Within r²SCAN, La₁₂Co₅Sb [Immm, No. 71] is found to have a NN La–Co separation of 2.61 Å and a NN La–Sb separation of 3.56 Å. InNbF₅ [Imma, No. 74] was studied in r²SCAN, where its NN Nb–F separation equals 1.90 Å and its NN In–F separation equals 2.40 Å. TiMnSn [P6₃/mmc, No. 194] was studied in r²SCAN, where its NN Mn–Sn separation equals 2.66 Å and its nearest-neighbour spacing d(Ti–Ti) equals 2.89 Å. Within r²SCAN, CsZnAcF₆ [Imma, No. 74] is found to have a NN Zn–F separation of 2.01 Å, a NN Ac–F separation of 2.44 Å and a NN Cs–F separation of 3.05 Å. Within r²SCAN, TlCa₂TaO₆ [R3, No. 146] is found to have a NN Ta–O separation of 1.94 Å, a NN Tl–O separation of 2.18 Å and a NN Ca–O separation of 2.29 Å. Ra2Cu2AmNbO8 [P4/mmm] was studied in r²SCAN, where its NN Nb–O separation equals 1.97 Å, its NN Cu–O separation equals 1.99 Å, its NN Am–O separation equals 2.46 Å and its NN Ra–O separation equals 2.85 Å. Within r²SCAN, NiAuIn₂ [P3̄m1, No. 164] is found to have a NN Ni–Au separation of 2.60 Å and a NN Ni–In separation of 2.65 Å. Y₂Pd₅In [I4mm, No. 107] was studied in r²SCAN, where its NN Pd–In separation equals 2.78 Å, its nearest-neighbour spacing d(Pd–Pd) equals 2.81 Å and its NN Y–Pd separation equals 2.86 Å. TaCoNi₄ [F4̄3m, No. 216] was studied in r²SCAN, where its nearest-neighbour spacing d(Ni–Ni) equals 2.30 Å, its NN Co–Ni separation equals 2.71 Å and its NN Ta–Ni separation equals 2.72 Å. Within r²SCAN, Sc₂HfIr₅B₂ [P4/mbm, No. 127] is found to have a NN Ir–B separation of 2.22 Å, a NN Hf–Ir separation of 2.72 Å and a NN Sc–B separation of 2.74 Å. Within r²SCAN+rVV10, KBaUS₄ [I4mm, No. 107] is found to have a NN U–S separation of 2.52 Å, a NN Ba–S separation of 3.07 Å and a NN K–S separation of 3.09 Å. Within r²SCAN+U, CsRb₂U₂O₇ [Cmcm, No. 63] is found to have a NN U–O separation of 1.92 Å, a NN Rb–O separation of 2.86 Å and a NN Cs–O separation of 3.09 Å. KCrGeSe₃ [P2₁/m, No. 11] was studied in r²SCAN+rVV10, where its NN Ge–Se separation equals 2.43 Å, its NN Cr–Se separation equals 2.50 Å and its NN K–Se separation equals 3.26 Å. Within r²SCAN, Y₃RhPt₂ZnSn₂ [Amm2, No. 38] is found to have a NN Rh–Zn separation of 2.70 Å, a NN Rh–Sn separation of 2.71 Å, a NN Pt–Zn separation of 2.82 Å and a NN Y–Pt separation of 2.94 Å. YFe6Sn6 [P6/mmm] was studied in r²SCAN, where its nearest-neighbour spacing d(Fe–Fe) equals 2.71 Å, its NN Fe–Sn separation equals 2.71 Å and its NN Y–Sn separation equals 3.02 Å. Within r²SCAN, V₄AuC₂As [P6̄m2, No. 187] is found to have a NN V–C separation of 2.01 Å, a NN V–As separation of 2.51 Å and a NN V–Au separation of 2.81 Å. Within r²SCAN, LaCeSi₃ [Cmcm, No. 63] is found to have a nearest-neighbour spacing d(Si–Si) of 2.36 Å, a NN Ce–Si separation of 3.04 Å and a NN La–Si separation of 3.21 Å. FePt₃O₈ [P6₃mc, No. 186] was studied in r²SCAN, where its NN Fe–O separation equals 1.97 Å and its NN Pt–O separation equals 1.99 Å. Within r²SCAN, ZrTiFe₂ [P4/mmm, No. 123] is found to have a NN Ti–Fe separation of 2.70 Å and a NN Zr–Fe separation of 2.70 Å. Within r²SCAN, Au7P10I [P-62m] is found to have a nearest-neighbour spacing d(P–P) of 2.21 Å, a NN Au–P separation of 2.32 Å and a NN Au–I separation of 3.06 Å. Within r²SCAN, LaY3Pt2 [Pmc21] is found to have a NN Y–Pt separation of 2.81 Å and a NN La–Pt separation of 2.89 Å. Within r²SCAN+rVV10, Cs₂KPuI₆ [Fm3̄m, No. 225] is found to have a NN Pu–I separation of 3.06 Å, a NN K–I separation of 3.27 Å and a NN Cs–I separation of 4.47 Å. Y₇InS₅ [Cmcm, No. 63] was studied in r²SCAN, where its NN Y–S separation equals 2.71 Å and its NN Y–In separation equals 3.09 Å. Within r²SCAN, HfIrCuIn [F4̄3m, No. 216] is found to have a NN Cu–In separation of 2.79 Å, a NN Hf–Ir separation of 2.79 Å and a NN Ir–In separation of 2.79 Å. Co₂Pd₄As₃ [Amm2, No. 38] was studied in r²SCAN, where its NN Co–As separation equals 2.30 Å and its NN Pd–As separation equals 2.44 Å. Within r²SCAN+rVV10, Cs₃Bi₃NpSe₈ [R3̄m, No. 166] is found to have a NN Np–Se separation of 2.85 Å, a NN Bi–Se separation of 2.95 Å and a NN Cs–Se separation of 3.57 Å. Within r²SCAN+rVV10, La4SbSe3 [I4/mmm] is found to have a NN La–Se separation of 3.03 Å and a NN La–Sb separation of 3.11 Å. Within r²SCAN+U+rVV10, K2TlCuBr5 [Cmc21] is found to have a NN Cu–Br separation of 2.39 Å, a NN Tl–Br separation of 2.91 Å and a NN K–Br separation of 3.23 Å. Within r²SCAN+rVV10, Tl3Mg2SnCl9 [P-3m1] is found to have a NN Mg–Cl separation of 2.44 Å, a NN Sn–Cl separation of 2.75 Å and a NN Tl–Cl separation of 3.38 Å. Bi₆Cr₂O₁₅ [Ccc2, No. 37] was studied in r²SCAN, where its NN Cr–O separation equals 1.62 Å and its NN Bi–O separation equals 2.10 Å. Within r²SCAN+rVV10, C₁₀H₁₂Br₄Cl₂CuN₂O [P1̄, No. 2] is found to have a NN H–Br separation of 2.40 Å. Sc₆MgZr₃ [P2₁/m, No. 11] was studied in r²SCAN, where its NN Sc–Zr separation equals 2.89 Å, its NN Sc–Mg separation equals 3.05 Å and its nearest-neighbour spacing d(Sc–Sc) equals 3.20 Å.